Calculated properties

Compound; Case; Functional; Remark; Impurity segregation energy from the most stable site in the molybdenum bulk (negative if the impurity is bound) [eV]
interstitial N at the asymmetric 52.2° grain boundary (3 -4 0)/(2 -11 10) (Σ75) in bcc Mo; site ranked 133 of 147 from the most stable by a learned potential, 0.67 solute atoms per nm²; r2SCAN; not checked against measurements; -0.04